Computed values

At the MACE-MPA-0 (machine-learned potential) level, CaAl2C2 (space group P-3m1) (-2.4% biaxial strain in the (0001) plane) shows a volume of 12.6 A^3/atom. According to SG4, B19 NbPt (-1.6% strain applied along the [001] axis) has a volume of 15.7 A^3/atom.